Calculated properties

formula & case & functional & remark & result \\
\hline
ZrO$_2$ (polar orthorhombic, Pca2_1) co-doped with Al on 3.12% and Gd on 3.12% of cation sites, with charge-compensating vacancies on 1.56% of the O sublattice & stress-free, one quasi-random Zr30AlGdO63 cell & r2SCAN & not checked against measurements & lattice parameter a 5.296 angstrom; b 5.083 angstrom; unit-cell dimension along the c axis 5.117 angstrom \\
the aqueous cleavage of the Si-O bond of SiF3-OSi(OH)3 (a cluster model of SiO2) by water (helped by H3PO4) & 3 further explicit waters, etchant at 1 mol/L, associative path & LC-ωPBE-D3(BJ)/SMD//B3LYP-D4 & this method missed its lab check; the change with temperature is unreliable & log₁₀(k$_{TST}$/s⁻¹) per bond (80 °C, [etchant] = 1 M) 5.0; log₁₀(k$_{TST}$/s⁻¹) per bond (160 °C, [etchant] = 1 M) 4.3 \\
the reaction HCOOH* → HCO* + OH* on Rh(111) precovered with 6.0 CO per nm² & 1.01 nm² cell & harmonic transition-state theory on optB88-vdW//rev-vdW-DF2 & the same calculation in rev-vdW-DF2 missed its lab check on clean surfaces' barriers; the barrier may be too high, as the path starts above the reactants' lowest state & log10 of the rate constant of the forward reaction in s⁻¹ at 200 °C 4.7; log10 of the rate constant of the forward reaction in s⁻¹ at 300 °C 5.9; log10 of the rate constant of the forward reaction in s⁻¹ at 400 °C 6.7; log₁₀(k_−1/s⁻¹), reverse step, per site with θ = 1 for each reacting adsorbate, T = 300 °C 8.1 \\
gas-phase ligand exchange Cu(iPr-amd) + SiH2Cl2 → CuCl + SiH2ClN(C(CH3)(NCH(CH3)2))(CH(CH3)2) & iPr-amd: N,N'-diisopropylacetamidinate & transition-state theory with Eckart tunneling on r2SCAN-D4//ωB97X-D3(BJ) & not checked against measurements; a lower saddle may exist; overstated, as the saddle lies below the reactants; the pair may be trapped as a complex & log₁₀ of the rate coefficient in cm³ molecule⁻¹ s⁻¹ at 100 °C in the high-pressure limit -9.6; log₁₀ of the rate coefficient in cm³ molecule⁻¹ s⁻¹ at 200 °C in the high-pressure limit -9.7; log₁₀ of the rate coefficient in cm³ molecule⁻¹ s⁻¹ at 300 °C in the high-pressure limit -10.5; log₁₀ of the rate coefficient in cm³ molecule⁻¹ s⁻¹ at 400 °C in the high-pressure limit -11.3 \\